Task: estimate the r2SCAN result for Ag₃CuIn₄Te₈ (space group #81).
Answer: electron band mass 0.05 mₑ

Task: estimate the r2SCAN+rVV10 result for MnS₆F₂ (space group #12) (antiferromagnetic order between adjacent (001) planes).
Answer: D_calc 2.859 g/cm³ and mean NN distance 2.087 Å

Q: What does PBEsol give for AuCoS₂ (space group #15)?
A: The calculated band gap is 0.00 eV.

Q: What does LDA give for MnIn12 (space group Im-3) (at 1 GPa)?
A: The magnetic moment per atom is 0.26 μB per atom.

Task: estimate the v2-sregTM result for Ti₅TaFe₆ (space group #71).
Answer: N(E) within ~0.4 eV of EF 0.639 states/eV per atom, spin polarisation near the Fermi level 22.86 % and max. atomic spin moment ms 0.141 μ_B

Q: What does r2SCAN give for CsKMgPb (space group #40)?
A: The shear sound speed (polycrystalline) is 1.194 km/s and the elastic-constant Debye temperature TD is 111.8 K.

Q: What does BEEF-vdW give for AuCu₂Sn₄ (space group #166)?
A: The calculated band gap is 0.00 eV.

Q: What does SOGGA give for SrGeF₆ (space group #166)?
A: The bulk modulus K is 64 GPa.

Task: estimate the HSE06 result for CGe₁₃Si₂ (space group #156).
Answer: N(E) within ~0.4 eV of EF 0.038 states/eV per atom

Task: estimate the HSE06 result for CsRbSn₂O₃ (space group #166).
Answer: unit-cell parameter a 6.153 Å, lattice parameter c 16.29 Å, D_calc 4.699 g/cm³ and mean NN distance 2.367 Å

Q: What does HSE06 give for AuInGeSe2S2 (space group C2)?
A: The calculated band gap is 1.79 eV.

Q: What does rVV10 give for C8H26Al2N4 (space group P-1) (remark: doubtful: the cell isn't fully relaxed)?
A: The harmonic mean of the directional hole effective masses is 3.155 mₑ.